HSE06 gives CdTiSi2O7 (space group C2) (remark: doubtful) a mean electron mass of 2.16 m_e. HSE06 gives Na3Mn2AsO6 (space group C2/m) a density of 4.370 g/cm³, a mean distance to the nearest neighbour of 2.035 Å, a lattice constant a of 5.373 Å, a lattice constant b of 9.275 Å, a lattice constant c of 5.644 Å and a β of the conventional cell of 109.1 °. HISS predicts that intermetallic Ni2Cu3 (space group Immm) (biaxially strained by +1% in the (100) plane) has a mean in-plane stress, positive in tension of 1.256 GPa. PET-MAD-S 1.6 (machine-learned potential) predicts that intermetallic AgAl6Sn (space group P4/mmm) has a shear modulus (Hill average) of 22.79 GPa, a Young's modulus (Hill average) of 62.60 GPa, an elastic constant C11 of 111.0 GPa, an elastic constant C12 of 73.25 GPa, an elastic constant C13 of 64.93 GPa and an elastic constant C33 of 113.2 GPa. MVS gives Mg2SnO4 (magnesium orthostannate) (space group C2/m) (uniaxial [100] strain of -0.75%) a calculated band gap of 3.6 eV. HSE06 predicts that CdZnAsH (space group R-3m) has a calculated band gap of 0.6 eV. LDA gives cubic perovskite CaVO3 (remark: doubtful: it includes the strain energy of another functional's geometry) an energy of formation of -3.2 eV/atom. PBEsol predicts that CaScS2 (space group R-3m) has an energy of formation of -2.1 eV/atom. rev-vdW-DF2 gives ordered Hf0.5Zr0.25Ti0.25Se2 (space group P2) (biaxially strained by -0.8% in the (100) plane) a volume of 24 Å³/atom. TASK predicts that C10H10Cl4N2Pt (space group C2/m) (at 1 GPa) has a calculated band gap of 1.1 eV. HSE06 predicts that the nickel cobalt germanide NiCo4Ge2 (space group R-3m) has a calculated band gap of 0.0 eV. PBEsol gives intermetallic CrCu4 (space group I4/m) a volume of 12 Å³/atom. r2SCAN gives ordered Mg0.5Cd0.5TlF3 (space group P4/mmm) (at 3 GPa) a calculated band gap of 4.0 eV. PET-OMAD-S (machine-learned potential) predicts that intermetallic Ru5RhPt2 (space group P3m1) (remark: without LO-TO splitting) has a top optical phonon of 269 cm-1. PBEsol predicts that intermetallic Zr3Pt3Al2Ga (space group Amm2) has a reflectance at 589 nm of 57.95 %, a refractive index at 589 nm of 3.642, an extinction coefficient at 589 nm of 3.619, a refractive index at 193 nm of 1.572 and an extinction coefficient at 193 nm of 2.201. MGGAC predicts that H2VO3 (space group C2/c) (FM ordering) has a net moment of 0.2 μB/atom.